Comparing methods with experiment: density

SrGeOSe2 (P212121). Calculations give 4.77 g/cm³ with HSE06+D3, 4.45 g/cm³ with r2SCAN and 4.363 g/cm³ with HSE06. In the lab it is 4.6 g/cm³ (orthorhombic, X-ray diffraction).

SiP (Cmc21). Calculations give 2.11 g/cm³ with HSE06. Measurements give 2.4 g/cm³ (powder).

LuSBr (Pmmn). Calculations give 5.667 g/cm³ with rVV10, 5.41 g/cm³ with r2SCAN and 4.89 g/cm³ with HSE06. Measurements give 5.67 g/cm³ (FeOCl type, X-ray density).

cubic Laves phase PuMn2. Calculations give 12.63 g/cm³ with PBE. In the lab it is 11.95 g/cm³ (Cu2Mg type, X-ray).